## B<sub>2</sub>O<sub>3</sub>-II
PBEsol results
ΔE relative to P3121: -41.65 meV atom⁻¹

## GeS2 (P63/mmc)
LDA results
remark: doubtful: it includes the strain energy of another functional's geometry
ΔE relative to P3121: 288.6 meV atom⁻¹

## fluorite-type SiO2 (Fm-3m)
PBEsol results
ΔE relative to P3121: 1120 meV atom⁻¹